First-principles data

- HfZrO2Se2 [Pmm2], at 5 GPa: HSE06@PBE calculated bandgap 1.79 eV
- Y3GeN [Pm-3m], on the lattice of La3GeN: DFT-HSE06 calculated bandgap 0.00 eV
- Au4BSi [C2/m]: DFT-PBEsol calculated bandgap 0.00 eV
- CdTa<sub>2</sub> [Fmmm]: DFT-PBEsol calculated bandgap 0.00 eV
- PtNi<sub>2</sub>Co<sub>2</sub>Fe [Amm2], Amm2 ordered phase, 50% dissimilar pairs: OFR2 calculated bandgap 0.00 eV
- NiNb<sub>7</sub> [R-3m]: DFT-HSE06 calculated bandgap 0.00 eV
- PbCo<sub>2</sub>La<sub>2</sub>Ge<sub>3</sub>Si<sub>2</sub> [Iba2]: DFT-HSE06 calculated bandgap 0.00 eV
- GaIrCr [P3m1]: DFT-HSE06 calculated bandgap 0.00 eV
- Mg2GeO4 [Fd-3m], on the lattice of Mg2SiO4: TPSS calculated bandgap 3.84 eV [lab value: Mg2GeO4 (spinel, Fd-3m): optical gap 5.1 eV (film, spectroscopic ellipsometry)]
- CoLaGe [P4/nmm], ferromagnetic (100) planes stacked antiferromagnetically: HISS calculated bandgap 0.00 eV
- cubic BaTiO3 [Pm-3m]: DFT-HSE06 calculated bandgap 3.21 eV [lab value: band gap 3.41 eV (thermal gap from high-temperature equilibrium conductivity (above 600 C), conductivity minimum vs PO2)]
- NiYGe<sub>2</sub> [Cmcm]: DFT-HSE06 calculated bandgap 0.00 eV
- Pt<sub>6</sub>HfY [Amm2]: DFT-r2SCAN calculated bandgap 0.00 eV
- TaSnTiSe<sub>6</sub> [P3m1]: DFT-HSE06 calculated bandgap 0.00 eV
- Ni<sub>2</sub>Cu<sub>4</sub>Au [P-1]: DFT-HSE06 calculated bandgap 0.00 eV
- Sc<sub>2</sub>PSb [P6<sub>3</sub>/mmc], in the Sc<sub>2</sub>PBi lattice: HISS+SOC calculated bandgap 0.00 eV
- B3AlP4 [Amm2]: PBEsol+D3 calculated bandgap 0.20 eV
- C<sub>32</sub>H<sub>30</sub>O<sub>8</sub>S<sub>2</sub> [P-1], at 0.5 gigapascals: M05-2X calculated bandgap 3.29 eV
- Li<sub>2</sub>Pd<sub>5</sub>Sb [I4/mmm], in the Pd<sub>5</sub>Cu<sub>2</sub>Sb lattice: OFR2 calculated bandgap 0.00 eV
- C<sub>5</sub>H<sub>4</sub>N<sub>2</sub>O<sub>3</sub>Se<sub>2</sub> [P-1], at 2 gigapascals: HSEsol calculated bandgap 2.85 eV
- CoFeSi [Pnma], +2.4% (010) biaxial strain: HISS calculated bandgap 0.00 eV
- AuNi2InSn4 [P-3m1]: DFT-HSE06 calculated bandgap 0.00 eV
- W<sub>2</sub>BiNaSe<sub>8</sub> [C2/m]: DFT-HSE06 calculated bandgap 0.38 eV
- GeSe [Pmma]: HSE06+D3(BJ) calculated bandgap 0.00 eV [lab value: GeSe (orthorhombic): band gap 1.2 eV (approximate value)]
- ReSTe [F-43m], ε = +3% along [110], all other strain components zero: DFT-HSE06 calculated bandgap 0.31 eV
- AuS [Fm-3m]: TPSS calculated bandgap 0.00 eV
- Nb<sub>9</sub>Ta [P4/mmm], +2% (001) biaxial strain: LAK calculated bandgap 0.00 eV
- AgScCa<sub>2</sub>Te<sub>4</sub> [P2/m]: DFT-HSE06 calculated bandgap 0.92 eV
- Al<sub>5</sub>CoRu<sub>5</sub>Nb [I-4m2], at 12 gigapascals: HSE12s calculated bandgap 0.00 eV
- RuMoNb<sub>2</sub> [P4/mmm]: DFT-r2SCAN calculated bandgap 0.00 eV
- La3SnN2 [I4/mmm], at 3 GPa: DFT-HSE06 calculated bandgap 0.00 eV
- Fe2P-type Pt2Ge [P-62m]: HISS+SOC calculated bandgap 0.00 eV